Calculated properties

We ran r2SCAN+rVV10 on the reaction O-H* + VO(OiPr)3 → O-V(OH)(OiPr)3* (addition across a double bond) on α-cristobalite SiO2(101) with 4.9 single silanols per nm² (1.63 nm² cell) and found that its H-O distance at the transition state (a bond that the reaction forms) is 1.14 Å, its V-O distance at the transition state (a bond that the reaction forms) is 2.31 Å, its O-H distance at the transition state (a bond that the reaction breaks) is 1.28 Å and its lower bound on the transition state's imaginary frequency is 797 cm-1.